layered hexagonal GaN alloyed with Nd (4.17% of the cation sublattice), flat layers imposed, stress-free, one quasi-random Ga46Nd2N48 cell / r2SCAN+rVV10 / mean Bader charge of Ga: 1.69 e / mean Bader charge of Nd: 1.88 e / mean Bader charge of N: -1.70 e
Zn/Ti co-substituted GaN in the layered hexagonal phase, kept flat, with cation-site fractions of 8.33% and 8.33%, respectively, stress-free, one quasi-random Ga40Zn4Ti4N48 cell / r2SCAN+rVV10 / mean Bader charge of Ga: 1.70 e / mean Bader charge of Zn: 1.14 e / mean Bader charge of Ti: 2.07 e / mean Bader charge of N: -1.69 e
wurtzite GaN co-doped with Li (12.5% of cation sites) and P (12.5% of cation sites), stress-free, one quasi-random Ga36Li6P6N48 cell / r2SCAN+rVV10 / mean Bader charge of Ga: 1.66 e / mean Bader charge of P: 3.25 e / mean Bader charge of Li: 0.88 e / mean Bader charge of N: -1.76 e
yttrium-doped GaN, rocksalt phase, doping level 33.3% of cation sites, stress-free, one quasi-random Ga32Y16N48 cell / r2SCAN+rVV10 / mean Bader charge of Ga: 1.60 e / mean Bader charge of Y: 2.02 e / mean Bader charge of N: -1.74 e
polar orthorhombic (Pca21) Hf0.5Zr0.5O2 with Ga on 9.38% of the cation sites and V on 9.38% of the cation sites, stress-free, one quasi-random Hf13Zr13Ga3V3O64 cell / r2SCAN+rVV10 / mean Bader charge of Ga: 2.01 e / mean Bader charge of Hf: 2.73 e / mean Bader charge of Zr: 2.69 e / mean Bader charge of V: 2.36 e / mean Bader charge of O: -1.30 e
wurtzite GaN with Sr on 4.17% of the cation sites and Sn on 4.17% of the cation sites, stress-free, one quasi-random Ga44Sr2Sn2N48 cell / r2SCAN+rVV10 / mean Bader charge of Ga: 1.66 e / mean Bader charge of Sr: 1.44 e / mean Bader charge of Sn: 2.04 e / mean Bader charge of N: -1.66 e
GaN (wurtzite), Nd content 16.7% of cation sites, stress-free, one quasi-random Ga40Nd8N48 cell / r2SCAN+rVV10 / mean Bader charge of Ga: 1.63 e / mean Bader charge of Nd: 1.89 e / mean Bader charge of N: -1.67 e
wurtzite GaN co-doped with Mg (16.7% of cation sites) and Ta (8.33% of cation sites), stress-free, one quasi-random Ga36Mg8Ta4N48 cell / r2SCAN+rVV10 / mean Bader charge of Ga: 1.65 e / mean Bader charge of Mg: 1.70 e / mean Bader charge of Ta: 2.50 e / mean Bader charge of N: -1.73 e
Ga-doped antipolar orthorhombic Pbca Hf0.5Zr0.5O2 with 6.25% Ga on the cation sites and 1.56% charge-compensating O vacancies on the O sites, stress-free, one quasi-random Hf15Zr15Ga2O63 cell / r2SCAN+rVV10 / mean Bader charge of Ga: 2.00 e / mean Bader charge of Hf: 2.73 e / mean Bader charge of Zr: 2.68 e / mean Bader charge of O: -1.35 e
layered hexagonal (held flat) Ga0.75Sc0.25N with In on 12.5% of the cation sites, stress-free, one quasi-random Ga30Sc12In6N48 cell / r2SCAN+rVV10 / mean Bader charge of Ga: 1.67 e / mean Bader charge of In: 1.62 e / mean Bader charge of Sc: 1.90 e / mean Bader charge of N: -1.72 e
zinc blende GaN with Er on 4.17% of the cation sites, stress-free, one quasi-random Ga46Er2N48 cell / r2SCAN+rVV10 / mean Bader charge of Ga: 1.65 e / mean Bader charge of Er: 1.91 e / mean Bader charge of N: -1.66 e
GaN (wurtzite), Gd content 33.3% of cation sites, (0001) film at -2% biaxial strain, one quasi-random Ga32Gd16N48 cell / r2SCAN+rVV10 / mean Bader charge of Ga: 1.62 e / mean Bader charge of Gd: 1.87 e / mean Bader charge of N: -1.70 e